Computed values

BaSrZrPbO6 (F-43m) | SCAN | CBM effective mass 0.38 m_e
monoclinic GaAl$_3$P$_2$As$_2$ (Pm), uniaxial [001] strain of +2.4%, laterally clamped | GLLB-SC (remark: doubtful) | CBM effective mass 0.27 m_e
tetragonal CaSc$_2$Si$_2$ (P4mm) | r²SCAN (remark: doubtful: the gap is so narrow that the bands may be inverted) | CBM effective mass 2.14 m_e
monoclinic HfZrSn$_2$Se$_8$ (C2), biaxially strained by -3% in the (010) plane, cell otherwise fixed | r²SCAN | CBM effective mass 0.55 m_e